Within r²SCAN, Ta<sub>2</sub>V<sub>3</sub>Fe in R-3m is found to have a Ta 5d partial density of states at the Fermi level per eV per Ta atom of 0.61, a V 3d partial density of states at the Fermi level per eV per V atom of 0.77 and a Fe 3d partial density of states at the Fermi level per eV per Fe atom of 0.76.